Computed values

Compound; Space group; System; measured; Functional; Remark; Result
Ga4Al3N3P4; Cm; -; -; r2SCANh; -; calculated energy gap between occupied and unoccupied states 0.035 eV
NbTe₄; C2/c; Pb substitutional on Nb (Pb_{Nb}), 1 out of 6; -; HSE; -; calculated energy gap between occupied and unoccupied states 0.000 eV
SrAuZn₃; I4mm; neutral Sr vacancy defect (Vac_{Sr}), 25 atoms per supercell, pure elements as reference; -; GGA-PBEsol; -; E_form 3.19 eV
BaCaFeN₂; C2/m; (010) slab, 4.9 Å thick layer; -; GGA-PBEsol; not the ground state; "average DOS within approximately ±0.2 eV of the Fermi level 0.531 states/eV per atom; degree of spin polarisation around EF 37.30 %; maximum atom-resolved spin moment 1.073 μB"
Sm2CrMoO8; I-4m2; -; -; HSE; -; "average DOS within approximately ±0.4 eV of the Fermi level 0.321 states/eV per atom; degree of spin polarisation around EF 99.65 %; maximum atom-resolved spin moment 5.410 μB"
SrGaAlSe₄; P4/nbm; (100) slab, 3.8 Å thick layer; -; r2SCAN+D3(BJ)-ATM; -; EA 3.11 eV
Ni₂Se₃; R-3c; (0001) slab, 10.4 Å thick layer; -; r²SCAN; doubtful: it includes the strain energy of another functional's geometry; surface energy γ 0.17 J m⁻²
HfAuAg; P4/mmm; -; -; MACE-MPA-0 (machine-learned potential); -; lowest optical phonon frequency at Γ (imaginary shown as negative) 66.92 cm⁻¹
AgTlSnF₆; P312; neutral Li in an interstitial position (Liᵢ), 27 atoms per supercell, pure elements as reference; -; PET-OMat-S (machine-learned potential); -; E_form -2.19 eV
chalcopyrite-type CuPN₂; -; Pd substitutional on Cu (Pd_{Cu}), 1 out of 16; -; HSE; -; "calculated largest gap near EF 2.245 eV; calculated energy gap between occupied and unoccupied states 2.245 eV; total spin moment ms of the cell 1 μB; maximum atom-resolved spin moment 0.676 μB"
Sc₅Hf₃N₈; R-3m; Cl substitutional on N (Cl_{N}) (next to 2 Hf and 4 Sc), 1 out of 16; -; r²SCAN; doubtful; substitution energy E_sub 4.06 eV
CuFeBr₂I₂; C2; -; -; r2SCANh; not the ground state; "calculated largest gap near EF 1.327 eV; calculated energy gap between occupied and unoccupied states 1.327 eV; maximum atom-resolved spin moment 3.840 μB"
La₃NiCu₃; C2/m; (001) slab, 14.5 Å thick layer; -; HSE; -; calculated VBM–CBM gap 0.00 eV
LuH₂O₂Cl; P2₁/m; (010) slab, 3.5 Å thick layer; -; optB88-vdW; doubtful: it includes the strain energy of another functional's geometry; surface energy γ 0.52 J m⁻²
TaRhCu4; F-43m; neutral Cu-on-Ta antisite, 24-atom cell; -; N12; -; average DOS within approximately ±0.4 eV of the Fermi level 0.499 states/eV per atom
KGa; Pnma; -; -; HSE; doubtful: it includes the strain energy of another functional's geometry; ΔEf -0.04 eV per atom
zinc-blende AlAs; -; (110) slab, 4.0 Å thick layer; AlAs (F-43m): ionisation energy 6 eV; GGA-PBEsol; -; ionization potential (IP) 5.66 eV
ZrPd₂Sb; P6₃/mmc; As substitutional on Sb (As_{Sb}), 1 out of 8; -; MACE-MPA-0 (machine-learned potential); -; substitution energy E_sub 0.27 eV
Mn2Fe3Pd; C2/m; (010) surface, 3.5 Å film; -; r²SCAN; -; magnetic moment per atom 2.97 Bohr magnetons per atom
Al2InGaSe2S2; Cm; -; -; SCAN+rVV10; -; me* 0.59 m_0
Sr₂Pd₂Zn₃; C2/m; (110) slab, 11.4 Å thick layer; -; HSE; -; electron work function 2.68 eV
MgFe₆Ge₄; R-3m; -; -; GGA-PBEsol; -; "a-axis lattice constant 4.954 Å; cell parameter along the c axis 19.54 Å; volumetric mass density 7.794 g/cm³; nearest-neighbor distance averaged over all atoms 2.443 Å; closest atom–atom distance 2.422 Å"
PtV₂Te₆; -; Sb substitutional on Te (Sb_{Te}) (next to 1 Pt and 2 V) in a sheet, 1 out of 18; -; TM; -; "average DOS within approximately ±0.4 eV of the Fermi level 0.508 states/eV per atom; degree of spin polarisation around EF 37.04 %; maximum atom-resolved spin moment 1.671 μB"
InGaAl2Sb4; P-42m; neutral Sb vacancy, 32-atom cell; -; r²SCAN; -; "average nearest-neighbor outward relaxation at the defect site -0.498 Å; maximum host-atom displacement 2.924 Å"
WFe₅Al₄; P4/mmm; -; -; r²SCAN; doubtful: it relaxed to a cell whose proportions differ from the given one's by over 8%; magnetic moment per atom 0.99 Bohr magnetons per atom
Ca₂Ir₄InGe₃; C222; Pt substitutional on Ir (Pt_{Ir}) (site 1 of 3), 1 out of 12; -; r²SCAN; -; substitution energy E_sub -0.23 eV
stannite Cu₂CdSnTe₄; -; Sb substitutional on Cu (Sb_{Cu}), 1 out of 8; -; r2SCAN+rVV10; -; calculated energy gap between occupied and unoccupied states 0.000 eV
CdSnO3; P21/m; (010) surface, 11.4 Å film; -; r²SCAN; -; surface energy γ 1.21 J m⁻²
MgScCo₄B₄; P4/mmm; Ag substitutional on Mg (Ag_{Mg}), 1 out of 4; -; HSE; -; substitution energy E_sub 1.40 eV
Ba₂NiO₄; I4/mmm; (001) slab, 12.9 Å thick layer; -; OFR2; -; average DOS within approximately ±0.2 eV of the Fermi level 1.004 states/eV per atom
β-CoAl; -; Fe substitutional on Al (Fe_{Al}), 1 out of 16; -; LDA; -; "average DOS within approximately ±0.4 eV of the Fermi level 0.588 states/eV per atom; degree of spin polarisation around EF -4.97 %; total spin moment ms of the cell 4.893 μB; maximum atom-resolved spin moment 2.657 μB"
CeSn; P6₃/mmc; (10-10) slab, 7.5 Å thick layer; -; GGA-PBEsol; -; electron work function 4.40 eV